First-principles data

aqueous cleavage of the Si-Si bond of SiH-Si across the dimer of a nine-atom cage cut from Si(100) and capped with H (a cluster model of silicon) by HF, 3 further explicit waters, etchant at 1 mol/L, direct path with no adduct by PBE0-D3(BJ)/SMD//B3LYP-D4 (remark: this method missed its lab check; rough, as its top isn't a saddle) -> effective activation Gibbs energy at 25 °C (maximum rise above the lowest preceding minimum, reactants included) 102.2 kJ/mol, log10 of the Eyring rate constant per bond (s⁻¹) at 25 °C and 1 M etchant -5.1
pseudomorphic Ru on clean TiC(100) by rev-vdW-DF2 (remark: the same calculation in r2SCAN+rVV10 missed its lab check on wetting) -> energy cost per film atom of growing monolayer 1 from strain-free bulk metal (negative when wetting is favoured) 1.16 eV, formation energy per atom of monolayer 2 relative to the unstrained bulk metal 0.03 eV, formation energy per atom of monolayer 3 relative to the unstrained bulk metal 0.67 eV, energy per unit area to cover the bare substrate with one monolayer taken from the bulk metal 2.00 J/m², first-layer binding energy per atom with respect to isolated gas-phase atoms (positive if bound) 6.00 eV
GaEt3 adsorbed on bare Si0.5Ge0.5(100), with buckled dimers (p(2×2)), coverage 0.82 per nm², reacted: split into GaC4H10 (on Ge) and C2H5 (on Si), 1 Ga-C bond opened by rev-vdW-DF2//r²SCAN+rVV10 (remark: the same calculation in r2SCAN+rVV10 missed its lab check; one random arrangement of the alloy; other products may be lower) -> E_ads for reactive adsorption from the gas phase (negative if exothermic) -2.54 eV
the gas-phase ion-pair formation e⁻ + PtI2 → PtI⁺ + I⁻ + e⁻ by PBE0-D3(BJ)//ωB97X-D3(BJ) (remark: not checked against measurements) -> minimum energy thermochemically required for the reaction at 0 K 8.45 eV